DFT results

transition-state theory on rev-vdW-DF2//r2SCAN+rVV10 gives bis(diethylamino)silane adsorbed on model SiOCH: methylated a-SiO₂, 2.8 Si-CH₃ nm⁻², 1.4 OH nm⁻² (1.45 nm² cell) (remark: not checked against measurements; one patch of a glass that a learned potential made; the slab may have a lower form) an Arrhenius activation energy for molecular desorption (250 °C) of 0.86 eV, a base-10 logarithm of the rate constant for desorption of the intact molecule in s⁻¹ at 150 °C of 9.3, a base-10 logarithm of the rate constant for desorption of the intact molecule in s⁻¹ at 250 °C of 11.3 and a base-10 logarithm of the rate constant for desorption of the intact molecule in s⁻¹ at 350 °C of 12.6.
r2SCAN + T-matrix predicts that the C(Al) defect in zinc-blende aluminium phosphide (F4̄3m, no. 216) (charge +1) (remark: not checked against measurements; the defect's scattering is probably a little low; a weak resonance can come from the cell's size) has a resonance frequency for phonon scattering of 6.6 THz.
LDA + Landauer transport predicts that the (213̄2) twin boundary of HCP Ti (remark: the same calculation in r2SCAN missed its lab check; its magnetic state is unsure) has an areal resistance of 2.40 fΩ m², a mean electron reflection probability of 60.6 % and a G/A (Landauer) of 0.2531 ×10¹⁵ S/m².
PBE0-D3(BJ)//ωB97X-D3(BJ) predicts that the gas-phase ion-pair formation e⁻ + SnH3(NHMe) → SnH2(NHMe)⁺ + H⁻ + e⁻ (remark: not checked against measurements) has a thermochemical threshold Eth(0 K) of 9.07 eV.
HSE06 gives a peroxide defect formed by hole self-trapping (charge state +2) in amorphous In-Ga-Zn-O (In:Ga:Zn = 1:3:2) (on atoms within a few Å of an O site at the top of the valence band, originally bonded to Ga at 1.91 Å, Zn at 1.94 Å, In at 2.02 Å) (remark: a learned potential made the glass; not checked against measurements, and a related check on crystals missed; one site in one model) a transition level (0/2+) below Ec of 2.31 eV and a transition level (0/2+) above Ev of 0.46 eV.
G₀W₀@r2SCAN + r2SCAN relaxation energies gives interstitial Ru in C (Fd-3m) (remark: a lower state may be missing; not converged with the cell's size; less sure for a partly filled d or f shell; an unsure finite-size correction; the host's gap may be too narrow; not checked against measurements) a double donor level (+/2+) above Ev of 1.36 eV.
PBEsol ΔSCF on r2SCAN+rVV10 geometries predicts that a surface Mo atom (bonded to H and 10 Mo; level with the adsorbate-free surface's top heavy atom; one of 2 alike) beside the adsorbed product of the step NMe2* → MeN=CH2* + H* (earlier: NMe2 is adsorbed alone) on pristine molybdenum (110) substrate (coverage 0.89 per nm²) (remark: its lab check passed, but had no case like this; the product may have lower forms) has a Mo 3d5/2 core-electron binding energy (CEBE) from EF on a scale anchored to one measured line of 227.72 eV and a Mo 3d5/2 binding energy shift relative to the substrate peak of -0.18 eV.
ωB97X-D3(BJ) predicts that the addition reaction MoO₂Cl₂ + NH₃ → Mo(NH₂O)(OH)Cl₂ in the gas phase has an entropy of activation along the spin-triplet route from free reactants at 298 K (1 bar standard state) of -133.2 J/(mol K) and a ΔZPE‡ relative to separated reactants (triplet path) of 5.9 kJ mol⁻¹.